* Ga2CoFe4 (#166): r²SCAN magnetic moment per atom 1.63 μ_B/atom
* InS (#12), carriers: holes: HSE06 with spin-orbit coupling where it matters, at 300 K HSE06 hole DOS mass 1.91 m0
* AgMg4Ba (#51): r²SCAN r2SCAN resistivity of a square wire of width 8 nm at room temperature, including any spin-orbit correction 29.0 μΩ-cm, Drude transport lifetime τ_tr at room temperature 9.9 fs, electrical resistivity due to phonon scattering at 77 K in the Ziman approximation, using r2SCAN with any correction for spin-orbit interaction 5.51 μΩ-cm, r2SCAN plasma frequency 4.05 eV, relative increase in electron-phonon resistivity with temperature at room temperature in r²SCAN (spin-orbit correction included, if any) 0.354 % per K, ρ_max/ρ_min over directions (r2SCAN, SOC-corrected where applicable) 4.08
* BaCeN2 (P63/mmc): r²SCAN volume per atom 18.4 Å³/atom
* CdV2O6 (C2/m): r2SCAN+U volumetric mass density 4.20 g/cm^3, decomposition energy (negative if stable) -12 meV atom⁻¹; vs measured: density 4280 kg/m³
* ordered Hf2In0.5Ga0.5C (#187): r²SCAN volumetric mass density 11.33 g/cm^3, decomposition energy (negative if stable) 21 meV atom⁻¹, crystal binding energy relative to isolated atoms 6.57 eV atom⁻¹, density of states at the Fermi level 0.24 per eV per atom
* Zr5HfN6 (#12): isotropic Eliashberg theory in r2SCAN superconducting T_c within the isotropic approximation to Eliashberg theory 12.5 K
* GaSiSe (R-3m): r2SCAN+D4 volume per atom 23.2 Å³/atom
* (1 2 0)-oriented CuBS2 surface (#33): r²SCAN specific surface energy 0.43 J m⁻²
* (1 0 -1)-oriented YNa3Si6O15 surface (#12): r²SCAN specific surface energy 1.03 J m⁻²
* Na2KAs (#225), carriers: holes, per-atom: 0.05: r²SCAN r2SCAN T_c for p-type doping of 0.05 holes per atom 0.0 K, r2SCAN superconducting transition temperature from anisotropic theory with 0.05 holes per atom 0.0 K, e-ph coupling parameter for 0.05 doped holes per atom using the r²SCAN functional 0.10, logarithmic average frequency of the Eliashberg function α²F(ω) from r2SCAN with 0.05 doped holes per atom 13.6 meV
* Pb3InTe4 (Fm-3m): r2SCAN+rVV10 magnetic moment per atom 0.00 μ_B/atom
* BeP2 (#33): r²SCAN volume per atom 16.4 Å³/atom
* CrTiNbO6 (P312): r2SCANh theoretical band-gap energy 2.95 eV
* GaAl2F7 (Pmc21): at 0 K, r2SCAN largest linear electro-optic coefficient at constant strain 5.05 pm/V, maximum clamped n³r/ε (ε along the applied field) 12.46 pm/V, n³r^S in the optimum orientation 172.3 pm/V
* Ta4Cu2O11 (#15), temperature: 300: Boltzmann equation in r2SCAN+U mean relative phonon linewidth at room temperature (r2SCAN+U) 8.4 %